DFT results

With DFT (r2SCAN), we obtain for TiRhPtZn intermetallic (I-4m2, #119) (remark: doubtful: it includes the strain energy of another functional's geometry) an E_form of -0.8 eV per atom.

With DFT (PBEsol), we obtain for MgZn4Se2Te3 (R3m) an E_form of -0.5 eV per atom.

Calculations on In4SeS4 (C2/m, #12) with PET-MAD-S 1.6 (machine-learned potential) yield an arithmetic mean of the Voigt and Reuss shear moduli of 26.68 GPa, a Young's modulus E in the Hill approximation of 68.39 GPa, a Poisson's ratio (Hill) of 0.282, a longitudinal acoustic velocity (polycrystalline average) of 4.093 km s⁻¹, a polycrystalline transverse sound velocity of 2.257 km s⁻¹ and a θ_D from the mean sound velocity of 261.5 K.

Calculations on La3LuCu4Sn2 (Amm2) with SOGGA yield a density of states within about 0.2 eV of the Fermi energy of 0.606 states/eV per atom.

With DFT (PBEsol), we obtain for Co2Ni3Pt3Al4 (Pm) a magnetic moment per atom of 0.2 μB/atom.

With LAK, we obtain for WTiSiC3 (P3m1, #156) a calculated electronic band gap of 0.0 eV.

With PET-OMat-S (machine-learned potential), we obtain for TiNbCo2Cu intermetallic (Cmmm, #65) an average volume per atom of 14 Å³/atom.

With PET-OMAD-S (machine-learned potential), we obtain for Sc4Sb3Se (Cmmm, #65) (+0.5% biaxial strain in the (001) plane) an average volume per atom of 23 Å³/atom.

Calculations on C10H18Br2N4S2Sn (P-1, #2) (at 0.5 GPa) with DFT (r2SCAN) yield a calculated E_g^dir of 3.829 eV.

With rVV10, we obtain for MnIrO4 (P21) an average volume per atom of 12 Å³/atom.

Calculations on HFeOSe (Pm, #6) (-3% biaxial strain in the (010) plane) with revTPSS yield a calculated electronic band gap of 0.0 eV.

With DD-PBE0, we obtain for Y2O2Te (I4/mmm) (-1% biaxial strain in the (110) plane) a calculated E_g^dir of 3.164 eV.

With PET-MAD-S 1.6 (machine-learned potential), we obtain for ScWMo4 intermetallic (C2/m, #12) (+2% uniaxial strain along [001], other dimensions held) an E(ε) − E(0) of 5.961 meV per atom and an axial stress under uniaxial loading (tensile positive) of 5.785 GPa.

Calculations on TiMoS2Te2 (P-6m2, #187) (on the lattice of ZrMoS2Te2) with PBEsol+DMFT yield a largest local d moment surviving at long times in the paramagnet of 0.199 μB, a largest unscreened (instantaneous) d-shell local moment of 1.792 μB and a quasiparticle mass enhancement factor m*/m_b of 1.171.

With MACE-MPA-0+D3(BJ) (machine-learned potential), we obtain for Sr3SiO (Pnma) (+0.75% shear strain between [100] and [010]) an E(ε) − E(0) of 0.160 meV per atom and a shear stress of 0.277 GPa.

With hybrid DFT (HSE06), we obtain for Pd3Cu2 intermetallic (R-3m, #166) a density of states within about 0.2 eV of the Fermi energy of 0.472 states/eV per atom.